compound	space group	case	method	vacuum work function [eV]
hexagonal Nb3TiC2N2(11-20) slab	No. 187	6.1 Å thick film	r²SCAN	4.02